Computed values

crystal & symmetry & system & method & remark & result \\
\hline
MgPd4Pt & Cmmm & neutral B at an interstitial site (B_i), simulation box of 36 atoms & BEEF-vdW & - & mean density of states in a window of roughly ±0.4 eV centred on E_F 0.827 states/eV per atom \\
B2 CoTi & - & Si atom occupying a Co lattice site (Si_Co), 1/16 substitution & r²SCAN & - & unit-cell parameter a 2.994 Å; avg. dopant–NN distance (8 neighbors) 2.639 Å; relative change in mean atomic volume 0.609 % \\
CdSn7O8 & Pmm2 & sheet, 2 layers & rVV10 & doubtful & electron affinity χ 4.23 eV \\
CdZn3STe3 & Amm2 & - & GGA-PBEsol & - & bulk modulus B_0 53 GPa \\
Ni5Si & Pmmn & neutral B interstitial, 24-atom cell, Ni-rich & r²SCAN & - & E_f 0.57 eV \\
ordered In0.75Ga0.25As & Pmm2 & Si atom occupying an In lattice site (Si_In) (site 2 of 2), 1/12 substitution & PET-OMAD-S (machine-learned potential) & - & ΔE_sub 0.56 eV \\
Ag3Al5 & P2/m & neutral Ag vacancy (next to 6 Ag and 6 Al), 32-atom cell, Ag-rich & optB88-vdW & doubtful: it includes the strain energy of another functional's geometry & E_f 0.41 eV \\
CuNa5O2Te & P4/mmm & neutral Cu interstitial (Cu_i), 36 atoms per supercell, pure elements as reference & GGA-PBEsol & - & E_f 2.41 eV \\